Computed values

crystal & case & theory & remark & ¹⁷O isotropic hyperfine coupling constant [MHz] & anisotropic part b of the ¹⁷O hyperfine interaction (A∥ = a_iso + 2b) [MHz] & spin-up minus spin-down electron count in the atom's Voronoi cell [electrons] & l = 0 projected spin population in the atom's PAW sphere [electrons] & local p-channel spin population (PAW-sphere projection) [electrons] \\
\hline
m-HfO2 & (C_O + Sn_Hf) complex, charge +1, spin 1/2, on the O site with 3 Hf at a mean 2.08 Å, about C1 symmetry, nucleus: O with 1 C at 1.41 Å and 2 Hf at 2.13 to 2.22 Å, 1.41 Å from the atom with the most spin & HSE & this charge is never the stable one & -6.80 & -13.1 & 0.081 & 0.001 & 0.049 \\